trigonal ZrSn5O3 (space group P31m) by DFT-r2SCAN => formation energy from the elements -0.98 eV per atom
tetragonal HfMoCu (space group P4/nmm) by PET-MAD-S 1.6 (machine-learned potential) => frequency of the lowest Γ-point optical mode (negative values denote imaginary frequencies) 72.75 1/cm
triclinic CuAgAl2S2Se2 (space group P1) by DFT-PBEsol => volume per atom 20.9 Å³/atom
tetragonal CaZn2GaSi (space group I-4m2), on the lattice of CaZn2AlSi by DFT-r2SCAN => basal-plane ρ_e-ph at 300 K 8.989 uOhm cm, phonon-limited electrical resistivity ρ_c at 300 K 92.30 uOhm cm, electron-phonon coupling constant λ 0.323, electronic MFP λ_e (T = 300 K) 14.70 nm
trigonal YScCSe (space group P-3m1) by DFT-r2SCAN => formation energy from the elements -1.40 eV per atom
triclinic NbTe2Br2 (space group P-1) by r2SCAN+D3(BJ) => theoretical E_g (direct) 0.660 eV
orthorhombic Rb2K2Sr3CaSb4 (space group Fmm2) by optB88-vdW => volume per atom 43.9 Å³/atom
tetragonal TiGe (space group P4/mmm) by DFT (LDA) => volume per atom 14.9 Å³/atom
chalcopyrite AgAlSe2 (space group I-42d) by DFT-r2SCAN => formation energy from the elements -0.74 eV per atom
M-type LuTaO4 by PET-OMAD-S (machine-learned potential) (remark: without LO-TO splitting) => maximum zone-center phonon frequency (no LO-TO splitting) 769 1/cm
rhombohedral ordered Sn0.6Si0.4 (space group R3m) by DFT-PBEsol => formation energy from the elements 0.13 eV per atom
monoclinic Mo2TiSe6 (space group C2/m) by DFT-HSE06 => theoretical electronic band gap 0.00 eV
CsBrF2 (space group Pnnm), at 6 GPa by r2SCAN+D4 => volume per atom 20.5 Å³/atom
Sn3Pb2Si3 (space group Amm2) by r2SCAN+SOC => theoretical electronic band gap 0.00 eV
triclinic ordered InI0.5Br0.5 (space group P-1) by DFT (LDA) => volume per atom 36.2 Å³/atom
AlB2P2As (space group I-4m2), +1.5% biaxial strain in the (100) plane by DFT-r2SCAN => volume per atom 15.5 Å³/atom
Rb2AuCuSe2 (space group C2/m), +1% uniaxial strain along [100] by DFT-PBEsol => volume per atom 33.6 Å³/atom
Mg6SeTe5 (space group R3) by DFT-PBEsol => elastic constant C13 27.11 GPa, elastic constant C33 57.42 GPa, elastic constant C44 10.33 GPa, Poisson's ratio ν_H in the Hill approximation 0.360, longitudinal sound velocity v_l (polycrystalline) 3.771 km s⁻¹, transverse sound velocity v_t of the polycrystalline aggregate 1.763 km s⁻¹
tetragonal Ca2CdZn2Te5 (space group I-4m2) by DFT-PBEsol (remark: doubtful) => ⟨ε_∞⟩ 6.856, orientationally averaged refractive index in the long-wavelength limit 2.618
cubic TiRuCoGa (space group F-43m), at 4 GPa by BEEF-vdW => near-Fermi-level density of states (DOS, window half-width ≈ 0.2 eV) 0.143 states/eV per atom
monoclinic Ca2Cu3Ga (space group Cm) by DFT-PBEsol => K_0 65 GPa
hexagonal HfZr2 (space group P6/mmm), -1% biaxial strain in the (0001) plane by DFT-r2SCAN => frequency of the lowest Γ-point optical mode (negative values denote imaginary frequencies) 102.2 1/cm
paramontroseite VO2, -1% biaxial strain in the (001) plane by DFT-HSE06 => highest spin magnetic moment among all atomic sites 0.885 μ_B, strain energy 1.751 meV per atom, avg. in-plane stress (+ = tension) -2.558 GPa
rhombohedral BaMgTl2Cl6 (space group R-3) by MACE-MPA-0 (machine-learned potential) => volume per atom 32.2 Å³/atom
tetragonal MnRh2Al3 (space group P4/mmm) by r2SCAN+SOC => near-Fermi-level density of states (DOS, window half-width ≈ 0.2 eV) 0.283 states/eV per atom, highest spin magnetic moment among all atomic sites 2.965 μ_B, largest magnitude of the atomic orbital moment μ_L 0.004 μ_B
Hf3InB (space group Pm-3m) by DFT-PBEsol (remark: without LO-TO splitting) => maximum zone-center phonon frequency (no LO-TO splitting) 639 1/cm
cubic LaScAl2 (space group Fm-3m) by PET-OMAD-S (machine-learned potential) => frequency of the lowest Γ-point optical mode (negative values denote imaginary frequencies) 167.5 1/cm
cubic MoNiAl2 (space group Fm-3m), +1% biaxial strain in the (001) plane by HSE03 => theoretical electronic band gap 0.00 eV
triclinic WAl (space group P-1) by r2SCAN+SOC => near-Fermi-level density of states (DOS, window half-width ≈ 0.4 eV) 0.458 states/eV per atom
ScAg2Zn3 (space group P6/mmm) by TM => formation energy from the elements -0.17 eV per atom
orthorhombic ordered Rb0.5Li0.5Br (space group Immm), at 1.5 GPa by r2SCAN+D3(BJ)-ATM => frequency of the lowest Γ-point optical mode (negative values denote imaginary frequencies) 40.92 1/cm, ⟨ε_∞⟩ 2.732, orientationally averaged refractive index in the long-wavelength limit 1.653
cubic W6RuCo (space group Pm-3) by optB86b-vdW => near-Fermi-level density of states (DOS, window half-width ≈ 0.2 eV) 1.167 states/eV per atom